Calculated properties

compound & case & method & remark & reverse activation barrier from the separately adsorbed products [eV] \\
\hline
the reaction Si2H6* → 2 SiH3* on Mo(110) precovered with 2.9 (CH3)3CN per nm² & 1.75 nm² cell & r2SCAN+rVV10//rev-vdW-DF2 & the same calculation in rev-vdW-DF2 missed its lab check on clean surfaces' barriers; an adsorbed state may be short-lived; the path may rise further; only an estimate, as no saddle converged & 4.52 \\